Calculated properties

According to PBEsol + defect scattering theory, a W atom occupying a Cu lattice site (WCu) in copper dialuminide (I4/mcm) (remark: not checked against measurements) has a Δρ_0,avg/c in the dilute limit of 17.7 μΩ cm per at.%.